First-principles data

Calculations on orthorhombic GaFe$_{2}$Y (space group Pmma) with DFT-r2SCAN yield a largest atomic magnetic moment of 2.52 μ_B, a saturation magnetization of 0.73 T, an absolute DOS spin polarization at E$_{F}$ of 13 % and an energy advantage of parallel spin alignment over the best alternative arrangement of 4 meV per magnetic atom.

Calculations on Co2TiSi (space group Fm-3m) with DFT-r2SCAN yield a surface energy γ of the lowest-energy face in its most stable termination of 2.42 J/m2 and a work function ϕ of the energetically favoured termination of the easiest-to-form crystal face of 4.37 eV.

Calculations on Rh3BSb (space group P63/mmc) with DFT-r2SCAN yield a G-modulus of 86 GPa and a tensile modulus of 225 GPa.

With r2SCAN+D4, we obtain for hexagonal NbSe$_{2}$ (space group P$\bar{6}$m2) a G-modulus of 24 GPa and a tensile modulus of 60 GPa.

With DFT-r2SCAN, we obtain for orthorhombic Ga$_{8}$Cu$_{3}$Lu$_{3}$ (space group Immm) a volumetric mass density of 9.05 g/cm³, an energy relative to the most stable decomposition products of 3 meV/atom, a cohesive energy (E$_{coh}$) of 3.85 eV per atom and a density of states at the Fermi level of 0.30 per eV per atom.

With DFT-r2SCAN, we obtain for a neutral vacancy on the Cu sublattice (V$_{Cu}$) in orthorhombic CuAgS (space group Pnma) a vacancy-induced Δμ$_{tot}$ of 0.00 μ_B.

With r2SCAN+rVV10, we obtain for HAs3O6 (space group P21/c) a STH level depth of 2.04 eV and an energy gain upon hole self-trapping of 0.634 eV.

Calculations on orthorhombic Sn$_{7}$Ni$_{2}$Nd$_{3}$(110) surface (space group Cmmm) (non-spin-polarized) with DFT-r2SCAN yield a WF of 4.1 eV.

With r2SCAN+rVV10, we obtain for AgMgGaSe3 (space group C2221) an enthalpy of formation of -0.8 eV per atom.

With DFT-HSE06, we obtain for tetragonal CuAg$_{2}$SbTe$_{4}$ (space group I$\bar{4}$2m) a calculated energy band gap of 0.0 eV.

Calculations on Hf3Tc2Ni (space group P4/mmm) with DFT-r2SCAN yield an enthalpy of formation of -0.5 eV per atom.

With DFT (LDA), we obtain for orthorhombic Ni$_{2}$W (space group Immm) a G-modulus of 120 GPa and a tensile modulus of 318 GPa.

With DFT-r2SCAN, we obtain for tetragonal K$_{4}$TeO$_{5}$(100) surface (space group P4$_{2}$/mnm) a surface formation energy of 0.4 J/m2.

Calculations on tetragonal GaMg$_{2}$AgTe$_{4}$ (space group I$\bar{4}$2m) with DFT-r2SCAN yield a volumetric mass density of 4.74 g/cm³, an energy relative to the most stable decomposition products of 14 meV/atom and a cohesive energy (E$_{coh}$) of 2.96 eV per atom.

Calculations on rhombohedral Zr$_{2}$Te$_{3}$(0001) surface (space group R$\bar{3}$) with r2SCAN+rVV10 yield a WF of 3.5 eV.

Calculations on cubic Co$_{24}$Mn$_{5}$ (space group I$\bar{4}$3m) with DFT-r2SCAN yield a G-modulus of 69 GPa and a tensile modulus of 185 GPa.

With DFT-r2SCAN, we obtain for orthorhombic Ag$_{2}$Pd$_{3}$Ba(130) surface (space group Cmmm) a WF of 3.7 eV.

With r2SCAN+rVV10, we obtain for pyrite PtP$_{2}$(201) surface (remark: may be polar) a surface formation energy of 2.2 J/m2.

Calculations on rhombohedral Bi$_{3}$SbTe$_{6}$ (space group R3m) with DFT-HSE06 yield an enthalpy of formation of -0.2 eV per atom.

With DFT-r2SCAN, we obtain for the (112) surface of Pt2TiSi (space group Cmcm) a fluorine adsorption energy calculated with the r²SCAN functional of -1.709 eV.

With DFT-r2SCAN, we obtain for Hg2BeTe3 (space group Cc) an enthalpy of formation of -0.3 eV per atom.

With DFT-r2SCAN, we obtain for rhombohedral BiCaO$_{3}$ (space group R3) an enthalpy of formation of -2.0 eV per atom.

With DFT-r2SCAN, we obtain for hexagonal Ti$_{4}$SiN$_{3}$ (space group P6$_{3}$/mmc) a net magnetic moment μ of 0.0 μB per atom.

With DFT-r2SCAN, we obtain for tetragonal In$_{2}$Ba$_{3}$O$_{6}$ (space group I4/mmm) an E$_{surf}$ of the energetically most favourable (001) termination of 0.422 J/m2.